When titanium replacing hafnium adjacent to lutetium replacing hafnium (Ti_{Hf}–Lu_{Hf}) in monoclinic HfO2 in P21/c (charge -1, atom: Lu with 7 O at 2.14 to 2.33 Å, part of the defect) is calculated with PBEsol ΔSCF on r²SCAN geometries (remark: such values missed their lab check, which had only other elements), the Lu 4d XPS chemical shift vs. Lu on the Hf site (q = -1) is 0.15 eV.